DFT-r2SCAN run on cubic Ir (space group Fm-3m, no. 225), Ir-site Cr at the energy barrier top for 1/6[11-2] shear on (111) finished: magnetic moment of Cr at the site nearest the fault plane = 2.43 μB, magnetic moment of the chromium atom at a site remote from the fault plane = 2.23 μB
DFT-r2SCAN run on cubic Al3Sc (space group Pm-3m, no. 221), chromium on the aluminum sublattice at an SISF on (111), R = 1/3[-1-12] finished: magnetic moment of Cr at the site nearest the fault plane = 3.46 μB, magnetic moment of the chromium atom at a site remote from the fault plane = 3.56 μB
DFT-r2SCAN run on Rh (space group Fm-3m), Cr on Rh's site at the coherent twin boundary on (111) finished: magnetic moment of Cr at the site nearest the fault plane = 2.53 μB, magnetic moment of the chromium atom at a site remote from the fault plane = 2.50 μB